First-principles data

crystal & system & method & Voronoi spin population of the atom [electrons] \\
\hline
aluminum nitride & cobalt atom occupying an aluminum lattice site (Co$_{\mathrm{Al}}$), charge 0, spin 2, about Cs symmetry, nucleus: Co with 4 N at 1.93 to 1.96 Å, part of the defect and with the most spin & r2SCAN on HSE06 geometries & 2.895 \\